DFT results

1. reaction [Cu(H2O)6]²⁺ + C2H8N2 ⇌ [Cu(C2H8N2)(H2O)3]²⁺ + 3 H2O in aqueous solution, ligand, in any protonation state: ethylenediamine: ωB97M-V/C-PCM//B3LYP-D4 with no outer waters (remark: the same calculation in ωB97M-V/SMD missed its lab check) decadic logarithm of the complexation constant at 25 °C 20.0
2. As dangling bond (backed by one As, one Ga and one In) with S in place of the As near the interface of Al2O3 on As-terminated In0.5Ga0.5As(001), interface 1 (Al2O3 on the upper As-terminated In0.5Ga0.5As(001) face), 0.9 Å into the In0.5Ga0.5As: HSE06 hybrid DFT (remark: one site in one model; this method missed its lab check) isotropic HFCC (75As) of the atom with the largest spin population, charge state -1 -32.2 MHz
3. OH-terminated amorphous Al2O3 (7.2 OH nm⁻²), tricarbonyl(cycloheptatriene)molybdenum adsorbed on a full inhibitor layer of acetylacetone (enol) (bound by Hacac + OH* → C5H7O2* + H2O; 3.6 per nm²), less one molecule per cell,, in-plane cell area 1.11 nm²: transition-state theory on HSE06-D3(BJ)//r²SCAN+rVV10 (remark: not checked against measurements; one patch of a glass that a learned potential made; the slab has a lower form; with estimated vibrations) activation energy of non-dissociative desorption at 250 °C (Arrhenius) 0.62 eV, log10 of the rate constant for non-dissociative desorption in s⁻¹ at 150 °C 10.5, log10 of the rate constant for non-dissociative desorption in s⁻¹ at 250 °C 12.0, log10 of the rate constant for non-dissociative desorption in s⁻¹ at 350 °C 12.9
4. GaN, Ga-site As, defects of charge +2 at 1×10²⁰ cm⁻³, no scattering by free electrons or holes, mean over crystal directions: PBEsol (partly with r²SCAN force constants) + T-matrix and Boltzmann transport (remark: the same calculation in r2SCAN missed its lab check on dopants that give free carriers; the defect's scattering is probably a little low) κ_L (300 K, defect IFC perturbation only) 166 W/mK